{"formula": "solid Ga2(C12H26N2O2)2(Me)2 (C12H26N2O2 has SMILES CN(C)CCN(CC(C)(C)[O-])CC(C)(C)[O-])", "case": "molecular crystal, space group P21/c, 2 formula units per primitive cell, hypothetical packing copied from the Al analogue", "xc": "rev-vdW-DF2", "mass per unit volume [g/cm3]": 1.341, "lattice parameter (unique axis) [angstrom]": 15.145}
{"formula": "Al", "sg": "No. 225", "case": "zinc atoms randomly occupying aluminum lattice sites, 5.8 for every 100 atomic sites of the perfect crystal", "xc": "DFT (PBEsol)", "crystallographic density Dx [g/cm3]": 3.01, "volume change relative to the perfect crystal with the same number of lattice sites (uncertainty at least 0.5 percentage points) [%]": -0.7}
{"formula": "RuAl", "sg": "Pm-3m", "case": "randomly placed Sb atoms on Al sites, 6.1 per 100 lattice sites, or 12% of the Al sites", "xc": "DFT (PBEsol)", "crystallographic density Dx [g/cm3]": 8.54, "volume change relative to the perfect crystal with the same number of lattice sites (uncertainty at least 0.5 percentage points) [%]": 2.9}
{"formula": "NiSi", "sg": "No. 62", "case": "hafnium atoms randomly occupying silicon lattice sites, Si-site fraction 24%, overall site fraction 12.0/100", "xc": "DFT (PBEsol)", "remark": "the lattice partly rebuilt itself on relaxing; a cell changed shape, which a film might not allow; not fully relaxed", "crystallographic density Dx [g/cm3]": 8.13, "volume change relative to the perfect crystal with the same number of lattice sites (uncertainty at least 0.5 percentage points) [%]": 6.0}